{"formula": "monoclinic Ga2O3", "case": "Mg on the Ga site, charge +1, spin 1, on the Ga site with 6 O at a mean 2.00 Å, about C1 symmetry, nucleus: Mg with 6 O at 1.99 to 2.15 Å, part of the defect, 2.15 Å from the atom with the most spin", "xc": "DD-PBE0 on HSE06 geometries", "CQ(²⁵Mg) [MHz]": 5.78, "Voronoi spin population of the atom [electrons]": -0.006}
{"formula": "Si", "case": "substitutional Mg dopant, charge 0, spin 1, about C3v symmetry, nucleus: Mg with 4 Si at 2.49 to 2.61 Å, part of the defect, 2.58 Å from the atom with the most spin", "xc": "PBEsol on HSE06 geometries", "remark": "rough, as it's sensitive to the k-mesh", "CQ(²⁵Mg) [MHz]": -9.64}